When Ni₃Ge containing 6% vanadium in place of germanium is calculated with PBE, the anti-phase boundary (APB) energy on the primary slip plane is 457 mJ/m², the anti-phase boundary (APB) energy on the cross-slip plane is 411 mJ/m² and the solute-induced change in lattice parameter is -0.160 %.